DFT results

When gaseous MoF5(NHtBu) (name: (tert-butylamido)pentafluoromolybdenum) is calculated with ωB97X-D3(BJ), the largest ∠F–Mo–N is 164 °.